DFT results

## YBr3, neutral Y vacancy in a sheet, 32-atom cell
r2SCAN results
height between the outermost atoms: 3.340 Å
mean outward shift of the defect site's first shell of neighbours: -0.311 Å
largest shift of a host atom: 0.413 Å

## Zr3N4 (11-20) surface in R-3m, #166, 3.4 Å film
HISS results
computed smallest direct gap: 2.677 eV
experimental value: bulk Zr3N4 (cubic (c-Zr3N4), I-43d): band gap = 1.6 eV

## Cs3RbAg2Bi2 in Pm, K substituting for Cs (site 1 of 3), 5.56% K
HSE06 results
lattice constant a: 7.154 Å
lattice constant b: 6.926 Å
lattice constant c: 7.384 Å
mean distance from the doped site to its 15 nearest neighbours: 4.209 Å
change in volume per atom: -0.733 %

## TiAl3-type Pd3In, Pt atom occupying a Pd lattice site (site 1 of 2), 1 in 24
r2SCAN results
density of states within about 0.4 eV of the Fermi level: 0.493 states/eV per atom

## Mo5Al3 in I4/mcm, #140
r2SCAN results
volume: 15.3 Å³/atom

## CsAgCl2 (100) surface in P4/nmm, #129, 5.0 Å film
r2SCAN results
electron affinity: 2.53 eV

## In2GaAs2Sb in Pmm2, #25, Al atom occupying a Ga lattice site (next to 4 As), 1 in 4
HSE06 results
computed widest gap near the Fermi level: 0.319 eV
computed gap between filled and empty levels: 0.319 eV

## VNbO4 (001) surface in C2/m, #12, 12.5 Å film
HSE06 results
surface energy: 0.72 J/m2

## ordered In0.125Ga0.875N in Pm, #6, O atom occupying a N lattice site (site 7 of 8), 1 in 16
HSE06 results
remark: doubtful: it includes the strain energy of another functional's geometry
substitution energy: -0.59 eV

## TaSn2S3TeSe2 in Cm, #8
r2SCAN+D3(BJ) results
remark: doubtful: the average over energy may be far from the value at the Fermi level itself, and can even change the other way
density of states within about 0.4 eV of the Fermi level: 0.360 states/eV per atom

## β-Ti3Au in Pm-3n, W substituting for Au, 12.5% W
PBEsol results
density of states within about 0.4 eV of the Fermi level: 1.194 states/eV per atom

## La3Ag2Zn (101) surface in P4/mmm, #123, 10.6 Å film
LDA results
remark: doubtful
density of states within about 0.2 eV of the Fermi level: 1.189 states/eV per atom

## NaZnSO4F in C2/c, #15, N atom occupying an O lattice site (site 2 of 2), 1 in 16
r2SCAN+D3(BJ) results
net spin moment of the cell: 1 μB
largest spin moment on one atom: 0.529 μB

## PdAsO4 (110) surface in I41md, #109, 9.2 Å film
r2SCAN+D3(BJ)-ATM results
surface energy: 0.50 J/m2

## RbCrSe2 in P-3m1, (11-20) surface, 3.8 Å film
r2SCAN results
magnetic moment: 0.75 μB/atom

## delta-Pd2Al3, Ni atom occupying an Al lattice site (11-fold site), 1 in 27
r2SCAN-L results
density of states within about 0.4 eV of the Fermi level: 0.301 states/eV per atom

## ordered TaW0.5Mo0.5S4 in Imm2, #44, P atom occupying a S lattice site (site 3 of 4), 1 in 16
rVV10 results
substitution energy: 2.11 eV

## HfZr2C3 (001) surface in I4/mmm, #139, 13.9 Å film
LDA results
work function: 4.31 eV

## YFe4Ge2 (100) surface in P42/mnm, #136, 3.6 Å film
r2SCAN results
remark: doubtful: it includes the strain energy of another functional's geometry
surface energy: 1.70 J/m2

## Mg2Au3Bi (101) surface in P4/mmm, #123, 15.8 Å film
OFR2 results
work function: 3.86 eV

## IrPdCuGa in F-43m, #216, Sn atom occupying a Ga lattice site, 1 in 8
rev-vdW-DF2 results
density of states within about 0.4 eV of the Fermi level: 0.389 states/eV per atom

## wurtzite-stannite Cu2MnSiS4, Te atom occupying a S lattice site (site 2 of 3), 1 in 16
r2SCAN results
net spin moment of the cell: 20 μB
largest spin moment on one atom: 4.340 μB

## Hf2Ge in I4/mcm, Ta substituting for Hf, 1 in 16
vdW-DF2 results
remark: doubtful: it includes the strain energy of another functional's geometry
substitution energy: 0.52 eV

## ScRu2As2 in Fmmm
r2SCAN results
lattice constant a: 5.839 Å
lattice constant b: 5.841 Å
lattice constant c: 9.800 Å
density: 7.889 g/cm³
mean distance to the nearest neighbour: 2.553 Å
mean distance from Ru to its 4 nearest neighbours: 2.400 Å